magnesium aluminate spinel, iridium-for-magnesium substitution (Ir_Mg) / DFT (r2SCAN) (remark: the spin is unsure) / local magnetic moment on the Ir atom in charge state +2, within its PAW sphere: 0.65 μ_B / local magnetic moment on the Ir atom in charge state +1, within its PAW sphere: 1.41 μ_B / local magnetic moment on the Ir atom in charge state 0, within its PAW sphere: 2.19 μ_B / local magnetic moment on the Ir atom in charge state -2, within its PAW sphere: 0.83 μ_B